First-principles data

Q: What does DFT (LDA) give for a neutral Si vacancy (site 1 of 3) in ordered Ge0.4Si0.6C [R3m, #160] (40-atom cell, from the pure elements) (remark: doubtful: it includes the strain energy of another functional's geometry)?
A: The formation energy is 6.1 eV.

Q: What does rev-vdW-DF2 give for the neutral Se self-interstitial in ordered W0.5Mo0.5Se2 [C2/m, #12] (24-atom cell, from the pure elements) (remark: doubtful: the cells may differ in a second way, such as a distortion that only some of them made, so their differences needn't come from the stated change)?
A: The formation energy is 3.4 eV.

Task: estimate the r2SCAN+SOC result for a neutral Na vacancy in NaTh3 [Pm-3m, #221] (32-atom cell, Na-rich) (remark: doubtful: it includes the strain energy of another functional's geometry).
Answer: formation energy 0.9 eV

Task: estimate the DFT-PBEsol result for a neutral Si-on-N antisite (site 2 of 4) in MgZnSi2N4 [P21] (32-atom cell, from the pure elements) (remark: doubtful: it includes the strain energy of another functional's geometry).
Answer: formation energy 6.0 eV

Q: What does DFT-PBEsol give for a neutral Si-on-Hf antisite (site 2 of 2) in ordered HfGe0.5Si0.5O4 [I-4, #82] (24-atom cell, from the pure elements) (remark: doubtful: it includes the strain energy of another functional's geometry)?
A: The formation energy is 6.8 eV.

Q: What does WC give for a neutral N vacancy (next to 4 Hf, 1 Nb and 1 Ti) in HfTiNbN3 [I4mm, #107] (30-atom cell, from the pure elements) (remark: doubtful: it includes the strain energy of another functional's geometry)?
A: The formation energy is 3.7 eV.

Q: What does r2SCAN+D3(BJ) give for a neutral Sb vacancy (site 3 of 3) in Bi3Sb3Se4S2 [P3m1, #156] (36-atom cell, from the pure elements)?
A: The formation energy is 1.0 eV.

Task: estimate the DFT-PBE result for a neutral In vacancy (site 1 of 3) in ordered In0.5Al0.5N [P3m1, #156] (36-atom cell, from the pure elements).
Answer: formation energy 5.8 eV

Task: estimate the DFT-PBE result for a neutral Ti vacancy (site 1 of 3) in Ti4CN3 [Pmmm, #47] (32-atom cell, from the pure elements) (remark: doubtful: it includes the strain energy of another functional's geometry).
Answer: formation energy 4.5 eV

Task: estimate the revPBE result for a neutral H interstitial in beta-ZrSi [Cmcm] (24-atom cell, Si-rich) (remark: doubtful: it includes the strain energy of another functional's geometry).
Answer: formation energy 0.2 eV

Task: estimate the SevenNet-l3i5 (machine-learned potential) result for the neutral O self-interstitial in SrPbGe2O6 [P4/mmm, #123] (30-atom cell, from the pure elements).
Answer: formation energy 0.9 eV

Q: What does DFT-PBE give for a neutral C vacancy (next to 4 Hf and 2 Zr) in ordered Hf0.5Zr0.5C [P4/mmm, #123] (32-atom cell, from the pure elements)?
A: The formation energy is 1.3 eV.

Q: What does MACE-MPA-0 (machine-learned potential) give for a neutral Ag vacancy (6-fold site) in SrAg4AsSb [R3m] (28-atom cell, from the pure elements)?
A: The formation energy is 0.1 eV.

Task: estimate the r2SCAN+rVV10 result for a neutral Ge vacancy (site 4 of 4) in ordered Sn0.2Ge0.8Se0.2Te0.8 [Cm, #8] (30-atom cell, from the pure elements).
Answer: formation energy 0.3 eV

Q: What does PET-OMat-S (machine-learned potential) give for the neutral Pd self-interstitial in PdAu2 [I4/mmm, #139] (27-atom cell, Au-rich)?
A: The formation energy is 5.5 eV.

Task: estimate the PET-MAD-S 1.6 (machine-learned potential) result for a neutral S-on-Se antisite (site 3 of 4) in ordered GeS0.25Se1.75 [C2, #5] (36-atom cell, from the pure elements).
Answer: formation energy -0.2 eV